Crystal	Space group	Functional	Result
trigonal MoHfN	No. 156	PW91	DOS near EF (about ±0.2 eV) 0.324 states/eV per atom; avg. Fermi velocity vF 5.506 10⁵ m/s
trigonal La₂Te₂S	No. 164	HSE06@PBE	theoretical minimum direct band gap 2.378 eV